Calculated properties

formula & symmetry & functional & remark & result \\
\hline
triclinic Gd6RhCl10 & P-1, triclinic & r2SCAN+rVV10 & - & m$_{e}$* at 8° from a 5.6 m0; effective electron mass at 21° to the [011] direction 14 m0; effective electron mass at 15° to the [01$\bar{1}$] direction 26 m0 \\
KPuTe$_{4}$ & No. 125 & r2SCAN+rVV10 & - & modulus of the Pu atomic spin moment with SO coupling 4.80 μ_B \\
Ti2(PO4)3 & R-3c & r²SCAN & - & formation energy per atom -2.6 eV atom⁻¹ \\
Hf$_{2}$ZrPd$_{4}$P$_{4}$ & No. 6 & r²SCAN & - & plasma frequency 1.13 eV; root-mean-square Fermi velocity 2.86 ×10⁵ m/s; interconnect figure of merit ρλ 120 ×10⁻¹⁶ Ω m²; lowest plasma frequency ω$_{p}$ 0.91 eV; plasma frequency along the direction where it is highest 1.33 eV; resistivity–mean free path product along the best axis 98.5 ×10⁻¹⁶ Ω m² \\
Ba$_{3}$Zn$_{2}$As$_{4}$ & No. 12 & r2SCAN+rVV10 & - & interband ε$_{2}$ at 3 eV 12; interband ε$_{2}$ at 5 eV 8.7 \\
Bi$_{2}$Po$_{2}$S & No. 166 & r2SCAN+rVV10 & - & mean Bader atomic volume of bismuth 26.5 Å^3; mean Bader atomic volume of polonium 42.4 Å^3; mean Bader atomic volume of sulfur 27.1 Å^3 \\
CuMnS2 & Pmma & r²SCAN & - & average interband ε₂ between 800 and 2500 nm 14 \\
Rb2NpO2F4 & C2/m & HSE06 & - & max. abs. magnetic moment per Np atom (within atomic spheres) 0.81 μ_B \\
Ba7SbSe5 & Cmcm & r2SCAN+rVV10 & - & elastic modulus c$_{44}$ 14.6 GPa; elastic modulus c$_{55}$ 19.4 GPa; elastic modulus c$_{66}$ 29.1 GPa \\
Na$_{2}$Ca$_{3}$PuS$_{6}$ & No. 12 & r²SCAN & - & E$_{hull}$ 17 meV atom⁻¹; cohesive energy of the solid 4.51 eV atom⁻¹; calculated density 3.66 g cm⁻³; SOC-corrected formation energy -2.071 eV atom⁻¹ \\
SrHfZn$_{4}$ & No. 191 & r²SCAN & - & ε′(633 nm) 3.0; imaginary dielectric function ε$_{2}$(633 nm) 18 \\
PmH$_{2}$Br & No. 164 & HSE06 & 4f levels left out & computed direct gap E$_{g}$^dir 2.68 eV \\
Ti$_{6}$AuAs$_{2}$ & No. 189 & r²SCAN & - & formation energy per atom -0.7 eV atom⁻¹ \\
La3EuZr4O14 & R-3m & r²SCAN & - & cell volume per atom 14 Å³/atom \\
C$_{16}$H$_{14}$N$_{2}$O & No. 11 & HSE06 & - & computed direct gap E$_{g}$^dir 2.41 eV; computed E$_{g}$ (with SOC) 2.42 eV \\
Zr3Te4S2 & P3m1 & r2SCAN+rVV10 & - & sulfur 3p band centre (filled states only, Fermi level at zero) -4.05 eV \\
Li$_{4}$Ca$_{2}$MgSi$_{2}$N$_{6}$ & No. 12 & r²SCAN & - & hole effective mass m$_{h}$* at 17° to the [10$\bar{1}$] axis 1.8 m0; b-axis hole mass m$_{h}$,b 2.0 m0; hole effective mass m$_{h}$* at 19° to the [101] axis 2.9 m0 \\
Ta$_{2}$Co$_{2}$RuIrZn$_{2}$ & No. 115 & r²SCAN & - & formation energy per atom -0.4 eV atom⁻¹ \\
MgCoP$_{2}$O$_{7}$ & No. 5 & r2SCAN+U & - & Co 3d orbital occupancy per atom 7.2; occupied Co 3d band center relative to the valence band maximum -2.33 eV; P 3p orbital occupancy per atom 1.1; occupied P 3p band center relative to the valence band maximum -6.06 eV; O 2p orbital occupancy per atom 5.1; occupied O 2p band center relative to the valence band maximum -3.51 eV \\
K5NpO6 & C2/m & r2SCAN shifted to the HSE06 gap & - & E$_{onset}$ (direct absorption, α = 1/μm) 4.37 eV; computed optical absorption onset relative to E$_{g}$ 1.02 eV; E$_{onset}$ (direct absorption, α = 10/μm) 4.51 eV; 589 nm absorption coefficient due to k-conserving transitions 0.00 per μm; maximum theoretical PV efficiency for a 0.5-micrometer-thick absorber (direct absorption only) 0.4 % \\
Au$_{6}$Sn$_{12}$Ge & No. 148 & r²SCAN & - & cell volume per atom 26 Å³/atom \\
Sr$_{6}$Bi$_{2}$AsS & No. 14 & r2SCAN+rVV10 & - & average net Bader charge per Sr atom 1.36 e; average net Bader charge per Bi atom -2.17 e; average net Bader charge per As atom -2.15 e; average net Bader charge per S atom -1.66 e \\
Li$_{3}$NiIn$_{2}$O$_{6}$ & No. 12 & r2SCAN+U & - & principal component of the electric field gradient at the nickel site 8.30 ×10²¹ V/m²; Ni-site field-gradient asymmetry parameter 0.03; Ni quadrupolar coupling magnitude 32.5 MHz; highest zero-field quadrupole resonance frequency of the Ni nuclei 16.3 MHz; principal component of the electric field gradient at the indium site -5.58 ×10²¹ V/m²; In-site field-gradient asymmetry parameter 0.96 \\
Ca$_{6}$CrN$_{5}$ & No. 193 & r²SCAN & - & cell volume per atom 17 Å³/atom \\